According to HSE06, KNbS3 (Pm-3m) has a V/N of 22.6 Å³ per atom. According to LDA, GeH3Cl (Cmc21) (at 4 GPa) (remark: without LO-TO splitting) has a maximum zone-center phonon frequency (no LO-TO splitting) of 2208 cm^-1. At the PET-OMat-S (machine-learned potential) level, Sr3Mg2P4 (C2/m) shows a V/N of 24.7 Å³ per atom. According to HSE06, Sn2Sc2Te5 (P-3m1) has a calculated E_gap of 0.43 eV. According to r2SCAN, Cr3Sn (Pm-3n) has an E_form of 0.50 eV/atom. At the HSE12 level, VCu (Pm-3m) shows a calculated E_gap of 0.00 eV. According to HSE06, Na2MgZrSeS3 (C2/m) (ordering with C2/m symmetry, 44% of pairs unlike) has a V/N of 20.8 Å³ per atom. According to PBEsol, monoclinic WO3 (P21/c) ((010) in-plane biaxial strain of +1.5%, no out-of-plane cell relaxation) has an electron band mass of 0.35 m_0. Measurements on unstrained WO3 (P21/c) find an electron mass of 0.9 m_e (298 K, approximate value). At the PBEsol level, Bi2GeO5 (Cmc21) (uniaxial strain ε = -1.2% along [010]) shows a mh* (harmonic average over directions) of 1.459 m_0, an E(ε) − E(0) of 0.693 meV atom⁻¹ and a uniaxial stress (tension positive) of -1.189 GPa. At the PBEsol level, CsRb2Ag3As2 (R-3m) (-4.5% biaxial strain in the (0001) plane, other dimensions held) shows an electron band mass of 0.19 m_0. According to PET-OMat-S (machine-learned potential), RbCaSbCl6 (P312) has a K0 of 12 GPa. At the PBEsol level, SrCa2Sn4 (Immm) shows a density ρ of 4.991 g cm⁻³, a mean NN distance of 3.060 Å, a cell length a of 4.428 Å, a unit-cell parameter b of 4.733 Å, a lattice constant c of 20.40 Å and a ⟨d⟩ from the Sr site to its 8 NNs of 3.554 Å. At the PBEsol level, Ba2PtPdPb4 (Amm2) shows a V/N of 27.8 Å³ per atom. According to PET-OMat-S (machine-learned potential), W3Ru4Ti (I4/mmm) (on the lattice of Nb3Ru4Ti) has a K0 of 212 GPa. At the r2SCAN level, CaCoGe (P4/nmm) (under 9 GPa pressure) shows a cell length a of 3.937 Å, a lattice constant c of 6.513 Å, a density ρ of 5.647 g cm⁻³, a mean NN distance of 2.528 Å, a d_min(Ge–first shell) of 2.338 Å and a longest Ge bond length in the first coordination shell of 2.338 Å. At the r2SCAN level, V3MoN2 (P3m1) shows a K0 of 261 GPa.